Simulation summary

When 1T-RhTe2 [P-3m1] is calculated with r2SCAN+rVV10 (remark: doubtful: it includes the strain energy of another functional's geometry), the enthalpy of formation is -0.43 eV atom⁻¹. We ran DFT-LDA on CoNi2Si6 [#63] and found that its enthalpy of formation is -0.55 eV atom⁻¹. When PbCdSTe [#59] is calculated with PET-OMAD-S (machine-learned potential), the enthalpy of formation is -0.40 eV atom⁻¹. When CoAuAg2 [#25] (FM) is calculated with DFT (PBE) (remark: doubtful: it includes the strain energy of another functional's geometry), the enthalpy of formation is 0.27 eV atom⁻¹. We ran SevenNet-l3i5 (machine-learned potential) on Cd2SSe [#129] and found that its enthalpy of formation is -0.49 eV atom⁻¹. We ran revPBE+D3(BJ) on GeSi4C7 [#174] (remark: doubtful: it includes the strain energy of another functional's geometry) and found that its enthalpy of formation is 0.41 eV atom⁻¹. We ran DFT (PBEsol) on Y3Au4 [#148] and found that its enthalpy of formation is -0.88 eV atom⁻¹. When CuAu2TeS3I [Cm] is calculated with DFT (PBE), the enthalpy of formation is 0.00 eV atom⁻¹. When Sn3C2Ge [I-4m2] is calculated with DFT-LDA, the enthalpy of formation is 0.60 eV atom⁻¹. When Zn3PAs [#67] is calculated with PET-MAD-S 1.6 (machine-learned potential), the enthalpy of formation is -0.08 eV atom⁻¹. When TiSiN2O [#9] is calculated with MACE-MPA-0+D3(BJ) (machine-learned potential) (remark: doubtful: it relaxed to a cell whose proportions differ from the given one's by over 8%), the enthalpy of formation is -1.77 eV atom⁻¹. When Na6BiAs [#123] is calculated with MACE-MPA-0 (machine-learned potential), the enthalpy of formation is -0.35 eV atom⁻¹. When ZrNbSe2Te2 [#10] is calculated with DFT (PBEsol), the enthalpy of formation is -0.84 eV atom⁻¹. We ran DFT (PBEsol) on sodium metaphosphate [#167] and found that its enthalpy of formation is -1.67 eV atom⁻¹. In experiments on NaPO3 (rhombic), the formation enthalpy is -1220 kJ/mol (298 K). We ran PBE+U on Gd2Ga3Al7 [P6322] and found that its enthalpy of formation is -0.25 eV atom⁻¹. When AuAlAsI [#160] is calculated with DFT (PBE), the enthalpy of formation is -0.27 eV atom⁻¹.